DFT results

Formula	Case	Method	Remark	Result
gaseous AsOCl3	name: trichlorooxoarsenic	ωB97M-V//ωB97X-D3(BJ)	not checked against measurements	vertical ionization potential 11.29 eV; adiabatic ionization energy 10.55 eV; vertical electron affinity EA_v 1.44 eV; AEA 2.83 eV; anion VDE 4.22 eV
amorphous InGaZnO<sub>4</sub> cooled from the melt at 3 K/ps	O atom (bonded to 1 In, 1 Ga and 1 Zn; 2.83 Å from the defect) at interstitial H (charge +1; as a hydroxyl; nearest metals Zn at 2.4 Å, Zn at 2.5 Å, In at 2.6 Å, Ga at 2.9 Å and In at 3.0 Å)	r2SCAN	not checked against measurements; a learned potential made the glass; includes a lasting rearrangement of the glass; without the cell's charged background, about 0.2 eV higher per unit of positive charge; with the core hole its sign may differ	O 1s XPS binding energy shift (initial-state approximation) referenced to the mean of all O sites in the defect-free film -0.35 eV; initial-state contribution to the O 1s binding energy shift, referenced to the same atom with no defect present -0.09 eV